{"compound": "PbGe4SeTe4", "space_group": "I4/mmm", "method": "rev-vdW-DF2", "mean atomic volume [Å³/atom]": 28}
{"compound": "NiAu2In4", "space_group": "R-3m", "method": "HSE06", "mean atomic volume [Å³/atom]": 22}
{"compound": "tetragonal YScAg", "space_group": "I4mm", "method": "OFR2", "mean atomic volume [Å³/atom]": 24}
{"compound": "orthorhombic Ba₂Au₃Si", "space_group": "Pmm2", "method": "rMS-RPBEl", "mean atomic volume [Å³/atom]": 28}
{"compound": "Y2HfIn2", "space_group": "Immm", "method": "SevenNet-l3i5 (machine-learned potential)", "remark": "doubtful: it relaxed to a cell whose proportions differ from the given one's by over 8%", "mean atomic volume [Å³/atom]": 27}
{"compound": "La2Rh4NiPdB2", "space_group": "I4/mmm", "system": "-3% uniaxial strain along [001]", "method": "r2SCAN", "mean atomic volume [Å³/atom]": 15}
{"compound": "monoclinic LaY₃O₆", "space_group": "Cm", "method": "PBEsol", "mean atomic volume [Å³/atom]": 14}
{"compound": "tetragonal InZnGa₆", "space_group": "P4/mmm", "method": "PBEsol", "mean atomic volume [Å³/atom]": 18}